First-principles data

crystal  symmetry  method  result
Fe3NiSb12  R-3  r2SCAN meta-GGA  average QTAIM charge of Fe 0.00 e; average QTAIM charge of Ni -0.27 e; average QTAIM charge of Sb 0.02 e
Ra3VO5  I4/mcm, No. 140  r²SCAN+U  average QTAIM charge of Ra 1.59 e; average QTAIM charge of V 2.02 e; average QTAIM charge of O -1.36 e
Ti4WAu3  P4/mmm, No. 123  r2SCAN meta-GGA  average QTAIM charge of Ti 1.35 e; average QTAIM charge of W -1.23 e; average QTAIM charge of Au -1.39 e
Ba2BiAs2  Immm, No. 71  r²SCAN+rVV10  average QTAIM charge of Ba 1.26 e; average QTAIM charge of Bi -0.40 e; average QTAIM charge of As -1.06 e
CH5PO3N2  P-1, No. 2  r²SCAN+rVV10  average QTAIM charge of C 0.80 e; average QTAIM charge of H 0.54 e; average QTAIM charge of P 3.70 e; average QTAIM charge of O -1.51 e; average QTAIM charge of N -1.34 e
C12H8Br2CuN4Se2  P-1, No. 2  r²SCAN+rVV10  average QTAIM charge of Cu 0.96 e; average QTAIM charge of C 0.17 e; average QTAIM charge of N -1.20 e; average QTAIM charge of H 0.08 e; average QTAIM charge of Se 1.13 e; average QTAIM charge of Br -0.56 e
C14H15F6IrO  P-1, No. 2  r²SCAN+rVV10  average QTAIM charge of Ir 0.64 e; average QTAIM charge of H 0.04 e; average QTAIM charge of C 0.28 e; average QTAIM charge of O -1.20 e; average QTAIM charge of F -0.67 e
Rb2AgCuBr4Cl2  I4/mmm  r²SCAN+U+rVV10  average QTAIM charge of Rb 0.87 e; average QTAIM charge of Ag 0.71 e; average QTAIM charge of Cu 0.76 e; average QTAIM charge of Br -0.50 e; average QTAIM charge of Cl -0.60 e
Mg4Ir2Au  I4/mmm  r2SCAN meta-GGA  average QTAIM charge of Mg 1.58 e; average QTAIM charge of Ir -2.32 e; average QTAIM charge of Au -1.68 e
CsTmP4O12·6H2O  C2/c, No. 15  r2SCAN meta-GGA  average QTAIM charge of Cs 0.91 e; average QTAIM charge of Tm 2.37 e; average QTAIM charge of H 0.64 e; average QTAIM charge of P 3.87 e; average QTAIM charge of O -1.47 e
Fe2Ni6Rh  C2/m  r2SCAN meta-GGA  average QTAIM charge of Fe 0.54 e; average QTAIM charge of Ni -0.10 e; average QTAIM charge of Rh -0.50 e
CH6MnN10  P21/c  r²SCAN+rVV10  average QTAIM charge of Mn 1.56 e; average QTAIM charge of C 0.27 e; average QTAIM charge of N -0.35 e; average QTAIM charge of H 0.29 e
Cu9S8  Fm-3m, No. 225  r2SCAN meta-GGA  average QTAIM charge of Cu 0.62 e; average QTAIM charge of S -0.69 e
C13H9ClFNO  Cc  r²SCAN+rVV10  average QTAIM charge of C 0.18 e; average QTAIM charge of H 0.13 e; average QTAIM charge of O -1.25 e; average QTAIM charge of N -1.35 e; average QTAIM charge of Cl -0.22 e; average QTAIM charge of F -0.69 e
Dy2Co3Si5  C2/c, No. 15  r2SCAN meta-GGA  average QTAIM charge of Dy 1.56 e; average QTAIM charge of Co -0.76 e; average QTAIM charge of Si -0.17 e
La2Y2Si2O  I4/mmm, No. 139  r2SCAN meta-GGA  average QTAIM charge of La 1.31 e; average QTAIM charge of Y 1.64 e; average QTAIM charge of Si -2.20 e; average QTAIM charge of O -1.51 e
ilmenite-type ZnGeO3  R-3, No. 148  r2SCAN meta-GGA  average QTAIM charge of Zn 1.39 e; average QTAIM charge of Ge 2.52 e; average QTAIM charge of O -1.30 e
Y5Si3  I4/mcm, No. 140  r2SCAN meta-GGA  average QTAIM charge of Y 1.36 e; average QTAIM charge of Si -2.24 e
Sr2TiPd3Sb4  P-4m2, No. 115  r2SCAN meta-GGA  average QTAIM charge of Sr 1.44 e; average QTAIM charge of Ti 1.25 e; average QTAIM charge of Pd -0.75 e; average QTAIM charge of Sb -0.47 e
TaPt6Cu  P4/mmm  r2SCAN meta-GGA  average QTAIM charge of Ta 1.90 e; average QTAIM charge of Pt -0.39 e; average QTAIM charge of Cu 0.43 e
Gd2Al3Ge4  Cmce  r2SCAN meta-GGA  average QTAIM charge of Gd 1.49 e; average QTAIM charge of Al 1.47 e; average QTAIM charge of Ge -1.84 e
BaRh2F12  P-1  r²SCAN+rVV10  average QTAIM charge of Ba 1.79 e; average QTAIM charge of Rh 2.27 e; average QTAIM charge of F -0.53 e
LiVCl4  P-1, No. 2  r²SCAN+U+rVV10  average QTAIM charge of Li 0.91 e; average QTAIM charge of V 1.77 e; average QTAIM charge of Cl -0.67 e
Sr2MgAg16  R3m, No. 160  r2SCAN meta-GGA  average QTAIM charge of Sr 1.43 e; average QTAIM charge of Mg 1.48 e; average QTAIM charge of Ag -0.27 e